DFT results

clean (110) surface of tungsten, reaction HfI4 → HfI3* + I* at a full inhibitor layer of butylphosphonic acid (bound by BuPO3H2 → PC4H10O3* + ½ H2; 5.4 per nm²), less one molecule per cell,, 1.48 nm² cell | r2SCAN+rVV10 (remark: the inhibitors move aside, over an unknown barrier; the reference layer relaxed to a lower form) | reacting Hf-I distance at the transition state 3.66 Å | reacting I-W distance at the transition state 2.79 Å